Computed values

monoclinic ordered AgBTe0.5SSe0.5 (space group C2, no. 5) ((001)-plane biaxial strain: +2.4%) was studied in r²SCAN, where its E(ε) − E(0) equals 6.635 meV atom⁻¹ and its average in-plane stress (tensile positive) equals 2.307 GPa. A15 W ((001)-plane biaxial strain: +1.5%) was studied in spline MEAM (force field), where its E(ε) − E(0) equals 12.54 meV atom⁻¹ and its average in-plane stress (tensile positive) equals 8.211 GPa.